Calculated properties

compound; symmetry; method; result
orthorhombic Ca6Cu2Zn; Immm; DFT (r2SCAN); "unscreened plasma frequency 2.41 eV; root-mean-square Fermi velocity 2.74 ×10⁵ m/s; interconnect figure of merit ρλ 25.5 ×10⁻¹⁶ Ω m²; minimum plasma frequency 2.15 eV; Drude plasma energy (maximum over directions) 2.75 eV; figure of merit ρλ along the optimal transport axis 20.3 ×10⁻¹⁶ Ω m²"
Ni5Zn4; I4/mmm; DFT (r2SCAN); "unscreened plasma frequency 3.91 eV; root-mean-square Fermi velocity 3.43 ×10⁵ m/s; interconnect figure of merit ρλ 12.3 ×10⁻¹⁶ Ω m²; minimum plasma frequency 3.66 eV; Drude plasma energy (maximum over directions) 4.39 eV; figure of merit ρλ along the optimal transport axis 9.67 ×10⁻¹⁶ Ω m²"
tetragonal Sc2Ni4AlSi3; P-4m2; DFT (r2SCAN); "unscreened plasma frequency 4.68 eV; root-mean-square Fermi velocity 4.59 ×10⁵ m/s; interconnect figure of merit ρλ 10.7 ×10⁻¹⁶ Ω m²; minimum plasma frequency 3.98 eV; Drude plasma energy (maximum over directions) 4.99 eV; figure of merit ρλ along the optimal transport axis 9.19 ×10⁻¹⁶ Ω m²"
monoclinic Au3GeSb; C2/m; DFT (r2SCAN); "unscreened plasma frequency 4.42 eV; root-mean-square Fermi velocity 7.43 ×10⁵ m/s; interconnect figure of merit ρλ 19.6 ×10⁻¹⁶ Ω m²; minimum plasma frequency 3.48 eV; Drude plasma energy (maximum over directions) 5.29 eV; figure of merit ρλ along the optimal transport axis 14.1 ×10⁻¹⁶ Ω m²"
orthorhombic Y6Ni2Bi; Immm; DFT (r2SCAN); "unscreened plasma frequency 1.43 eV; root-mean-square Fermi velocity 1.53 ×10⁵ m/s; interconnect figure of merit ρλ 40.1 ×10⁻¹⁶ Ω m²; minimum plasma frequency 1.40 eV; Drude plasma energy (maximum over directions) 1.48 eV; figure of merit ρλ along the optimal transport axis 38.6 ×10⁻¹⁶ Ω m²"
Cu3(AsF6)F6; Im-3m; DFT (r2SCAN); "unscreened plasma frequency 1.10 eV; root-mean-square Fermi velocity 1.26 ×10⁵ m/s; interconnect figure of merit ρλ 51.8 ×10⁻¹⁶ Ω m²"
tetragonal Ti2Co2Au; P4/mbm; DFT (r2SCAN); "unscreened plasma frequency 2.71 eV; root-mean-square Fermi velocity 2.55 ×10⁵ m/s; interconnect figure of merit ρλ 18.5 ×10⁻¹⁶ Ω m²; minimum plasma frequency 2.50 eV; Drude plasma energy (maximum over directions) 3.07 eV; figure of merit ρλ along the optimal transport axis 14.9 ×10⁻¹⁶ Ω m²"
hexagonal Ru9Al3B8; P-62m; DFT (r2SCAN); "unscreened plasma frequency 3.21 eV; root-mean-square Fermi velocity 3.74 ×10⁵ m/s; interconnect figure of merit ρλ 18.5 ×10⁻¹⁶ Ω m²; minimum plasma frequency 1.46 eV; Drude plasma energy (maximum over directions) 5.17 eV; figure of merit ρλ along the optimal transport axis 7.05 ×10⁻¹⁶ Ω m²"
orthorhombic La2PdPtSn4; Amm2; DFT (r2SCAN); "unscreened plasma frequency 3.97 eV; root-mean-square Fermi velocity 6.04 ×10⁵ m/s; interconnect figure of merit ρλ 20.0 ×10⁻¹⁶ Ω m²; minimum plasma frequency 2.91 eV; Drude plasma energy (maximum over directions) 4.48 eV; figure of merit ρλ along the optimal transport axis 16.5 ×10⁻¹⁶ Ω m²"
cubic Fe3NiSi; P2_13; DFT (r2SCAN); "unscreened plasma frequency 2.76 eV; root-mean-square Fermi velocity 2.19 ×10⁵ m/s; interconnect figure of merit ρλ 17.6 ×10⁻¹⁶ Ω m²; spin polarization of the current 42 %"
NiIr2Zn4; I4/mmm; DFT (r2SCAN); "unscreened plasma frequency 4.32 eV; root-mean-square Fermi velocity 7.65 ×10⁵ m/s; interconnect figure of merit ρλ 20.6 ×10⁻¹⁶ Ω m²; minimum plasma frequency 3.47 eV; Drude plasma energy (maximum over directions) 4.70 eV; figure of merit ρλ along the optimal transport axis 17.7 ×10⁻¹⁶ Ω m²"
WCoB; P21/m; DFT (r2SCAN); "unscreened plasma frequency 2.29 eV; root-mean-square Fermi velocity 2.11 ×10⁵ m/s; interconnect figure of merit ρλ 21.7 ×10⁻¹⁶ Ω m²; minimum plasma frequency 1.59 eV; Drude plasma energy (maximum over directions) 3.16 eV; figure of merit ρλ along the optimal transport axis 12.1 ×10⁻¹⁶ Ω m²"